Calculated properties

Formula & Space group & Functional & Result \\
\hline
Ni3 Rh4 W1 & Pmma & r2SCAN meta-GGA & average atomic basin volume of tungsten from Bader analysis 13.0 Å3; average atomic basin volume of nickel from Bader analysis 10.6 Å3; average atomic basin volume of rhodium from Bader analysis 14.6 Å3 \\
Na2CeNpCl8 & P-1 & r2SCAN+U & average atomic basin volume of sodium from Bader analysis 9.6 Å3; average atomic basin volume of cerium from Bader analysis 20.5 Å3; average atomic basin volume of neptunium from Bader analysis 21.4 Å3; average atomic basin volume of chlorine from Bader analysis 36.3 Å3 \\
Al1 Mg1 Sc6 & P4/mmm & r2SCAN meta-GGA & average atomic basin volume of scandium from Bader analysis 19.6 Å3; average atomic basin volume of magnesium from Bader analysis 29.9 Å3; average atomic basin volume of aluminum from Bader analysis 37.8 Å3 \\
C₁₂H₁₀Cl₂N₂O₆ & P1̄ & r2SCAN+rVV10 & average atomic basin volume of carbon from Bader analysis 7.6 Å3; average atomic basin volume of hydrogen from Bader analysis 4.2 Å3; average atomic basin volume of oxygen from Bader analysis 15.8 Å3; average atomic basin volume of nitrogen from Bader analysis 12.9 Å3; average atomic basin volume of chlorine from Bader analysis 26.2 Å3 \\
Fe1 Ge1 N1 Sr2 & P2₁/m & r2SCAN meta-GGA & average atomic basin volume of strontium from Bader analysis 20.1 Å3; average atomic basin volume of iron from Bader analysis 17.9 Å3; average atomic basin volume of germanium from Bader analysis 37.7 Å3; average atomic basin volume of nitrogen from Bader analysis 19.4 Å3 \\
Ca3 Ir1 La1 & C2/m & r2SCAN meta-GGA & average atomic basin volume of calcium from Bader analysis 23.7 Å3; average atomic basin volume of lanthanum from Bader analysis 49.0 Å3; average atomic basin volume of iridium from Bader analysis 53.8 Å3 \\
C16H36Cu2F12N6O4P2 & P-1 & r2SCAN+rVV10 & average atomic basin volume of fluorine from Bader analysis 14.6 Å3 \\
ScZnGa5 & P4/mmm & r2SCAN meta-GGA & average atomic basin volume of scandium from Bader analysis 11.6 Å3; average atomic basin volume of zinc from Bader analysis 14.2 Å3; average atomic basin volume of gallium from Bader analysis 19.5 Å3 \\
MgRh2B2 & Fddd & r2SCAN meta-GGA & average atomic basin volume of magnesium from Bader analysis 6.6 Å3; average atomic basin volume of rhodium from Bader analysis 20.2 Å3; average atomic basin volume of boron from Bader analysis 9.9 Å3 \\
YSbAt6 & C2 & r2SCAN+rVV10 & average atomic basin volume of yttrium from Bader analysis 16.7 Å3; average atomic basin volume of antimony from Bader analysis 24.9 Å3; average atomic basin volume of astatine from Bader analysis 52.7 Å3 \\
Mg1 O4 V2 & P1̄ & r2SCAN+U & average atomic basin volume of magnesium from Bader analysis 4.6 Å3; average atomic basin volume of vanadium from Bader analysis 8.0 Å3; average atomic basin volume of oxygen from Bader analysis 13.3 Å3 \\
Yb4Bi3 & I-43d & r2SCAN+rVV10 & average atomic basin volume of ytterbium from Bader analysis 18.9 Å3; average atomic basin volume of bismuth from Bader analysis 44.7 Å3 \\
C₁₀H₂₄ClGaN₂O₂ & P1̄ & r2SCAN+rVV10 & average atomic basin volume of nitrogen from Bader analysis 8.7 Å3; average atomic basin volume of hydrogen from Bader analysis 6.8 Å3; average atomic basin volume of gallium from Bader analysis 8.7 Å3; average atomic basin volume of carbon from Bader analysis 8.3 Å3; average atomic basin volume of oxygen from Bader analysis 14.5 Å3; average atomic basin volume of chlorine from Bader analysis 31.9 Å3 \\
Ag2 Al8 Cu3 & Cmmm & r2SCAN meta-GGA & average atomic basin volume of copper from Bader analysis 22.2 Å3; average atomic basin volume of silver from Bader analysis 30.9 Å3; average atomic basin volume of aluminum from Bader analysis 10.1 Å3 \\
Rh3 Si1 V2 & Cmmm & r2SCAN meta-GGA & average atomic basin volume of vanadium from Bader analysis 10.0 Å3; average atomic basin volume of rhodium from Bader analysis 16.7 Å3; average atomic basin volume of silicon from Bader analysis 10.0 Å3 \\
Ac1 Cl6 K1 Rb2 & P2₁/c & r2SCAN+rVV10 & average atomic basin volume of rubidium from Bader analysis 29.2 Å3; average atomic basin volume of potassium from Bader analysis 21.0 Å3; average atomic basin volume of actinium from Bader analysis 24.4 Å3; average atomic basin volume of chlorine from Bader analysis 39.0 Å3 \\
Se1 Ta1 & R3̄m & r2SCAN+rVV10 & average atomic basin volume of tantalum from Bader analysis 17.0 Å3; average atomic basin volume of selenium from Bader analysis 25.0 Å3 \\
Ba2 In4 Pd3 Pt1 & P4̄m2 & r2SCAN meta-GGA & average atomic basin volume of barium from Bader analysis 26.6 Å3; average atomic basin volume of palladium from Bader analysis 25.6 Å3; average atomic basin volume of platinum from Bader analysis 27.0 Å3; average atomic basin volume of indium from Bader analysis 22.5 Å3 \\
MnRu2 & C2/m & r2SCAN meta-GGA & average atomic basin volume of manganese from Bader analysis 10.6 Å3; average atomic basin volume of ruthenium from Bader analysis 14.9 Å3 \\
Au2 Br1 H3 Rb6 & C2/m & r2SCAN+rVV10 & average atomic basin volume of rubidium from Bader analysis 30.4 Å3; average atomic basin volume of gold from Bader analysis 40.7 Å3; average atomic basin volume of hydrogen from Bader analysis 22.3 Å3; average atomic basin volume of bromine from Bader analysis 46.8 Å3 \\
Fe8SiO12 & P21/m & r2SCAN+U & average atomic basin volume of iron from Bader analysis 8.7 Å3; average atomic basin volume of silicon from Bader analysis 2.9 Å3; average atomic basin volume of oxygen from Bader analysis 12.5 Å3 \\
Au1 Ni1 S2 & P6₃/mmc & r2SCAN meta-GGA & average atomic basin volume of nickel from Bader analysis 9.4 Å3; average atomic basin volume of gold from Bader analysis 23.9 Å3; average atomic basin volume of sulfur from Bader analysis 18.5 Å3 \\
C3 Dy2 Fe17 & R3̄m & r2SCAN meta-GGA & average atomic basin volume of dysprosium from Bader analysis 15.2 Å3; average atomic basin volume of iron from Bader analysis 12.5 Å3; average atomic basin volume of carbon from Bader analysis 10.5 Å3 \\
B4 Ru1 U1 & Cmmm & r2SCAN meta-GGA & average atomic basin volume of uranium from Bader analysis 16.6 Å3; average atomic basin volume of ruthenium from Bader analysis 13.4 Å3; average atomic basin volume of boron from Bader analysis 7.8 Å3 \\